Simulation summary

The (112) surface of UCoGa5 [P4/mmm] (ending in 2 Ga over UCoGa) was studied in r2SCAN meta-GGA, where its surface formation energy equals 1.42 J/m2. Within r2SCAN meta-GGA, the (100) surface of K4B10O15(OH)4 [C2/c] (ending in H over half a plane of O, B, K, half a plane of O, O and O, from the bulk band edges) is found to have a VBM depth below vacuum of 5.63 eV. Y2AlSi2 [#71] was studied in r2SCAN meta-GGA, where its distance between nearest silicon atoms equals 2.39 Å, its Al–Si nearest-neighbor distance equals 2.63 Å and its Y–Si nearest-neighbor distance equals 3.00 Å. Substitutional Cu on the Ti site in tetragonal BaTiO3 [#99] was studied in r2SCAN with HSE06 band edges (remark: further charges may be stable; By its imaginary polar vibration the perfect crystal would distort at 0 K, and these numbers are for the undistorted form), where its no-phonon line energy for electron trapping by the defect in charge state -1 equals 2.14 eV, its reorganization energy for electron capture by the q = -1 defect equals 1.00 eV, its mean phonon energy Eph for capture of an electron by the -1 charge state equals 65 meV, its lower bound on the electron–phonon coupling strength (Huang–Rhys S) for electron capture at defect charge -1 equals 15.4, its classical barrier height Eb for radiationless electron capture at defect charge -1 equals 0.33 eV and its luminescence peak if a centre of charge -1 captures an electron radiatively equals 1.14 eV. Within r2SCAN meta-GGA, the (111) facet of BaCF [#12] (top layer F, then Ba, from the bulk band edges) is found to have a conduction band minimum below the vacuum level of 1.33 eV. Within r2SCAN meta-GGA, the (10-10) facet of Zr5AgSb3 [#193] (top layer Sb, then Zr) is found to have a surface formation energy of 1.23 J/m2. Within HSE06 hybrid DFT, a substitutional Al dopant complexed with a substitutional Sb dopant in diamond-cubic Ge is found to have a complex binding energy (p-type limit, EF = Ev, energy released on pairing) of 0.43 eV, a complex binding energy (EF = Ev + Eg/2, energy released on pairing) of 0.43 eV, a complex binding energy (n-type limit, EF = Ec, energy released on pairing) of 0.43 eV and a complex binding energy (neutral pair from neutral constituents, energy released on pairing) of 1.18 eV. Within r2SCAN with HSE06 band edges, substitutional Ni on the Ta site in KNaSmTaO5 [#129] (remark: further charges may be stable) is found to have an emission FWHM at 300 K for hole capture in charge state -2 of 0.65 eV.